Calculated properties

RPBE//rev-vdW-DF2 run on reaction ScCl3* + Al* → ScCl2* + AlCl* on Al/Sc-terminated Al3Sc(111) precovered with 16.4 Al per nm², 1.16 nm² of surface per periodic cell (remark: the surface itself rearranges; the layer rearranges into a lower form than its reference) finished: transition-state destabilisation relative to the clean surface, both energies referenced to the gas (positive = less stable) = 0.33 eV
hybrid DFT (HSE06) run on β-Si3N4 (space group P63/m), Si on N's site, charge +2, spin 1/2, on the N site with 3 Si at a mean 1.73 Å, about C1 symmetry, nucleus: N with 3 Si at 1.68 to 1.75 Å, 3.03 Å from the atom with the most spin finished: a_iso(¹⁴N) = 17.8 MHz, dipolar hyperfine coupling T of ¹⁴N (A∥ = A_iso + 2T) = 5.14 MHz, ¹⁴N nuclear quadrupole coupling constant = -1.70 MHz, asymmetry parameter of the electric-field-gradient (EFG) tensor = 0.07, spin density integrated over the atom's Voronoi cell = 0.093 electrons, s contribution to the site's PAW-sphere spin magnetisation = 0.007 electrons